Simulation summary

BaP<sub>3</sub> in #14 was studied in HSE06, where its calculated E<sub>g</sub> equals 2.08 eV. Cu6Al5 in Cm was studied in r2SCAN, where its calculated E<sub>g</sub> equals 0.00 eV. CdO in Fm-3m was studied in HSE06, where its calculated E<sub>g</sub> equals 0.90 eV. In experiments on CdO (Fm-3m), the optical gap is 2.1 eV (mostly optical data, may exceed electronic gap). CaAgF<sub>5</sub> in #2 was studied in HSE06, where its calculated E<sub>g</sub> equals 2.61 eV. Within HSE06, NaBaTeF in P4/nmm is found to have a calculated E<sub>g</sub> of 3.55 eV. RbPO2F2 in Pnma was studied in r2SCAN, where its calculated E<sub>g</sub> equals 6.17 eV. Cu<sub>2</sub>Al<sub>2</sub>SeS<sub>3</sub> in #5 was studied in HSE06, where its calculated E<sub>g</sub> equals 2.85 eV. Within HSE06, HoGaO3 in Pnma (remark: 4f levels left out) is found to have a calculated E<sub>g</sub> of 5.81 eV.